As measured, Pd2Si (P-62m) has a formation enthalpy of -240 kJ/mol (298 K).
Task: estimate the LDA result for palladium silicide (Pd2Si) [No. 129] (remark: doubtful: it includes the strain energy of another functional's geometry).
Answer: formation energy -0.7 eV atom⁻¹

Q: What does HSE give for the (100) surface of La3RhAu [Cmcm] (8.2 Å film) (remark: doubtful: it includes the strain energy of another functional's geometry)?
A: The surface formation energy is 0.9 J/m^2.

Task: estimate the r²SCAN result for a (110)-oriented VPd surface [No. 123] (t_film = 5.6 Å).
Answer: work function 4.5 eV

Q: What does LDA give for a neutral tantalum-on-cobalt antisite defect (site 1 of 4) in TaNb2MoCo12 [No. 107] (32-atom supercell, referenced to the pure elements) (remark: doubtful: it includes the strain energy of another functional's geometry)?
A: The formation enthalpy is 0.8 eV.

Task: estimate the HSE result for BaIr2RhGa4 [No. 166].
Answer: DOS near EF (about ±0.4 eV) 0.324 states/eV per atom

Task: estimate the HSE06+D3(BJ) result for Br substituting for S (next to 3 Nb) in NbPtS4 [P-3m1] (1 in 16).
Answer: substitution energy -0.4 eV

Task: estimate the HSE result for a (11-20)-oriented PtPd2Ge4 surface [No. 166] (t_film = 3.9 Å).
Answer: work function 4.8 eV

Task: estimate the r²SCAN result for Ta3NbRh12 [Im-3m].
Answer: calculated Eg 0.0 eV

Task: estimate the r²SCAN result for a neutral vacancy on the lanthanum sublattice (8-fold site) in La2Pt3PdSn2 [No. 156] (32-atom supercell, referenced to the pure elements) (remark: doubtful).
Answer: formation enthalpy 4.2 eV

Q: What does r2SCAN+rVV10 give for MgGeF4 [P1] (remark: doubtful)?
A: The average electron effective mass is 1.73 m_0.

Q: What does HISS give for gallium replacing calcium in scheelite-type calcium molybdate [No. 88] (site fraction 1/4) (remark: doubtful: differences from other cells or methods may come from unequal k-meshes, smearings or other settings)?
A: The largest on-site spin moment is 0.191 μ_B.

Q: What does HSE give for CaMg5La2 [No. 139]?
A: The DOS near EF (about ±0.2 eV) is 0.590 states/eV per atom.

Task: estimate the BEEF-vdW result for Au4InSnSb2 [No. 69].
Answer: DOS near EF (about ±0.4 eV) 0.440 states/eV per atom

In the lab, Cu2ZnGeS4 (orthorhombic, Pmn21) shows a band gap of 2.04 eV.
Task: estimate the HSE result for copper zinc germanium sulfide (Cu2ZnGeS4) [No. 5].
Answer: calculated Eg 1.9 eV

Task: estimate the r²SCAN result for copper replacing silver in KAgC2 [No. 123] (site fraction 1/8).
Answer: lattice constant a 4.253 Å, lattice constant c 5.251 Å, average nearest-neighbor distance at the 2-coordinate dopant site 1.892 Å and per-atom volume change ΔV/V0 -0.824 %

Q: What does MACE-MPA-0 (machine-learned potential) give for Ir5Pt [Cmmm]?
A: The volume per atom is 14 Å^3/atom.